First-principles data

We ran r2SCAN+rVV10//rev-vdW-DF2 on the reaction NH3* → NH2* + H* on Al/Cu-terminated η2-CuAl(001) (axes b < c < a) (remark: not checked against measurements) and found that its reaction energy relative to isolated adsorbed species, without coadsorbate interactions is -0.20 eV.

We ran r2SCAN+rVV10//rev-vdW-DF2 on the CuAl$_2$(001) surface reaction CH$_2$N* → HCN* + H* (θ phase, Al-terminated slab, 8.2 at./nm² of preadsorbed N) (1.46 nm² cell) (remark: not checked against measurements; the surface itself rearranges; the layer rearranges into a higher form than its reference, and a lower one may exist; the layer rearranges into a lower form than its reference; the layer has a lower arrangement that the search missed; the search may have missed a lower arrangement of the layer; may include a further rebuilding of the surface) and found that its reaction energy relative to isolated adsorbed species, without coadsorbate interactions is 0.56 eV.

When the elementary step HCHO* ⟶ HCO* + H* on an Ir(111) surface precovered with hexafluoroacetylacetonate at 1.9 nm⁻² (1.61 nm² cell, hfac: hexafluoroacetylacetonate) is calculated with optB88-vdW//rev-vdW-DF2 (remark: not checked against measurements), the reaction energy relative to isolated adsorbed species, without coadsorbate interactions is -0.54 eV.

We ran HSE06-D3(BJ)//r2SCAN+rVV10 on the reaction O-H* + SiH2Cl2 → O-SiH2Cl* + HCl (first ligand exchange) on β-Ga$_2$O$_3$(010) carrying OH groups at 5.8 per nm² terminal and 5.8 per nm² bridging (1.37 nm² cell) (remark: not checked against measurements; other bonds change too) and found that its ΔE$_{rxn}$ (separated reactants → separated products) is -0.25 eV, its E(adsorbed products before desorption) − E(separated reactants) is -0.59 eV and its energy required to desorb the gaseous product is 0.34 eV.

We ran optB88-vdW//rev-vdW-DF2 on MoOCl$_4$* + SiI$_3$* → MoOCl$_3$* + SiClI$_3$* on Mo$_5$Si$_3$(110) (Si termination) (remark: this method puts whole depositions too far uphill; a bond is so stretched that an adsorbate may be little more than its pieces) and found that its reaction energy relative to isolated adsorbed species, without coadsorbate interactions is -0.90 eV.

When the reaction SnH3* + H* → SnH2* + H2(g) (elimination from an adsorbed fragment; the group's H leaves with the other site's H) at the two atoms of one dimer (Si-SnH3 and Si-H) on Si(001) 2x1 (rest of the surface covered with H) (2.36 nm² cell) is calculated with RPBE//r2SCAN+rVV10 (remark: not checked against measurements; a state may be no true minimum; the path's product lies well above the lowest), the surface reaction energy before desorption of the gaseous product is 1.87 eV and the energy required to desorb the gaseous product is 0.00 eV.

When the reaction PH2* → PH* + H* (decomposition of an adsorbed fragment; the group's H moves to a surface Al atom that is two bonds from its site, and its P atom bonds to a surface As atom that is three or more bonds from its site) at two bonded surface atoms (Al-PH2 and As-H) on otherwise uncovered AlAs(110) (1.36 nm² cell) is calculated with r2SCAN+rVV10 (remark: not checked against measurements), the energy change of the reaction is 0.72 eV and the reaction energy (to the product, at the best site found) is 0.42 eV.

We ran r2SCAN+rVV10//rev-vdW-DF2 on the reaction Al(C2H5)(Cp)* → Al(C2H5)* + (Cp)* on Al-terminated Ni2Al3(10-11) (remark: this method puts whole depositions too far uphill; an adsorbate's ring lies on the surface, and has nearly left its metal) and found that its reaction energy relative to isolated adsorbed species, without coadsorbate interactions is -0.59 eV.

We ran RPBE//rev-vdW-DF2 on HCOOH(ads) → CHOH(ads) + O(ads) on Mo(321) at a Cl precoverage of 7.2 nm⁻² (1.11 nm² cell) (remark: not checked against measurements; the layer rearranges into a higher form than its reference, and a lower one may exist) and found that its reaction energy relative to isolated adsorbed species, without coadsorbate interactions is -1.04 eV.

We ran RPBE//rev-vdW-DF2 on MoCl$_4$* dissociation to MoCl$_3$* and Cl* on Mo/Si-terminated t-MoSi$_2$(110) (remark: this method puts whole depositions too far uphill) and found that its reaction energy relative to isolated adsorbed species, without coadsorbate interactions is 0.20 eV.

We ran rev-vdW-DF2 on the reaction Hf(MeCp)2(NH)* + H* → Hf(MeCp)(NH)* + MeCpH* on Hf/N-terminated HfN(100) (MeCpH: 1-methylcyclopentadiene) (remark: this method puts whole depositions too far uphill; an adsorbate's ring lies on the surface, and has nearly left its metal) and found that its reaction energy relative to isolated adsorbed species, without coadsorbate interactions is 0.51 eV.

We ran r2SCAN+rVV10 on the reaction O-H* + AlCl3 → O-AlCl2* + HCl (first ligand exchange) on amorphous Ta$_2$O$_5$ surface bearing 4.7 OH groups per nm² (1.27 nm² cell) (remark: not checked against measurements; one patch of a glass that a learned potential made) and found that its ΔE$_{rxn}$ from the separated reactants to the separated products is -1.73 eV, its reaction energy ΔE, separated reactants → separated products, at the most favorable site found is -2.06 eV, its energy of reaction from isolated reactants to adsorbed products, before any product desorbs is -2.24 eV and its ΔE$_{des}$ of the gaseous product is 0.51 eV.